Calculated properties

With HSE06 ΔSCF on r2SCAN+rVV10 geometries, we obtain for an N atom (in C7H20HfN3; bonded to H, C and Hf; accepting an H bond from O) of the adsorbed product of the step O-Hf(NEtMe)3* + MeNH2 → O-Hf(NHMe)(NEtMe)2* + HNEtMe (earlier: Hf(NEtMe)4 binds at O-H and loses NEtMe as HNEtMe) on α-cristobalite SiO₂ (101) with silanol number αOH = 4.9 nm⁻² (single silanols) (adsorption density 0.61 nm⁻²) (remark: not checked against measurements; the product may have lower forms) a core-level N 1s binding-energy shift (relative to N bonded to 2 H and C in gaseous MeNH2) of -1.76 eV.